Calculated properties

Boltzmann equation in PET-MAD, on a structure that the potential relaxed and DFT didn't gives Na4AgCl5 in #87 (temperature: 250) an average lattice thermal conductivity at 250 K from the Boltzmann transport equation with a machine-learned potential of 1.81 W/m·K, a lattice thermal conductivity along the most conductive direction at 250 K from the Boltzmann transport equation with a machine-learned potential of 2.21 W/m·K, a lattice thermal conductivity along the least conductive direction at 250 K (BTE, machine-learned potential) of 1.62 W/m·K, a κL anisotropy (max/min) at 250 K from the phonon BTE with an ML potential of 1.37, a mean lattice contribution to the thermal conductivity at 250 K with all elements monoisotopic (Boltzmann equation, machine-learnt potential) of 1.82 W/m·K and a MLIP-BTE average phonon linewidth normalized by frequency at 250 K of 5.1 %.